Simulation summary

| compound | space group | theory | shear modulus (Hill average) [GPa] | Young's modulus (Hill average) [GPa] | elastic constant C11 [GPa] | elastic constant C12 [GPa] | elastic constant C13 [GPa] |
|---|---|---|---|---|---|---|---|
| hexagonal ordered GaTe0.5S0.5 | P63mc | PBEsol+D3(BJ) | 22.36 | 56.50 | 91.26 | 25.75 | 17.97 |